DFT results

| compound | space group | case | method | remark | result |
|---|---|---|---|---|---|
| HoAsO4 | I41/amd | O vacancy | HSE06 hybrid DFT | further charges may be stable; 4f levels left out | (2+/0) level relative to the valence band maximum 2.23 eV; (2+/0) level's depth below the conduction band minimum 3.85 eV |
| beta-magnesium pyrophosphate | - | N_O defect, 2c (0, 0, 0.5) | r2SCAN with HSE06 band edges | further charges may be stable | (0/-) level relative to the valence band maximum 2.53 eV; (0/-) level's depth below the conduction band minimum 4.97 eV |
| monocalcium aluminate (CaAl2O4) | P21/m, #11 | Al_i defect | DD-RSH-CAM | - | (0/-) level relative to the valence band maximum 7.94 eV; (0/-) level's depth below the conduction band minimum 0.84 eV |
| HZO (HfZrO4) | Pc, #7 | Y_Zr-W_Hf complex, long-range-ordered alloy | PBE0 | - | (+/0) level relative to the valence band maximum 3.56 eV; (0/-) level relative to the valence band maximum 4.08 eV; (-/2-) level relative to the valence band maximum 5.36 eV; (2-/3-) level relative to the valence band maximum 5.45 eV |
| CuZn3InS5 | P1 | interstitial H | HSE06 hybrid DFT | - | (+/-) level relative to the valence band maximum 1.62 eV; (+/-) level's depth below the conduction band minimum 0.55 eV |
| monoclinic zirconium dioxide | P21/c, #14 | Mg_Zr defect | r2SCAN meta-GGA | - | (0/2-) level relative to the valence band maximum 0.57 eV |
| Lu3Ga5O12 garnet | - | v_O defect | r2SCAN with HSE06 band edges | further charges may be stable | (2+/+) level relative to the valence band maximum 2.70 eV; (2+/+) level's depth below the conduction band minimum 2.51 eV; (+/0) level relative to the valence band maximum 2.90 eV; (+/0) level's depth below the conduction band minimum 2.30 eV |
| 2H-tungsten ditelluride | - | Te_W defect | r2SCAN+rVV10 with HSE06 band edges | - | (2+/+) level relative to the valence band maximum 0.10 eV; (2+/+) level's depth below the conduction band minimum 1.15 eV; (+/0) level relative to the valence band maximum 0.30 eV; (+/0) level's depth below the conduction band minimum 0.94 eV; (0/-) level relative to the valence band maximum 0.75 eV; (0/-) level's depth below the conduction band minimum 0.49 eV |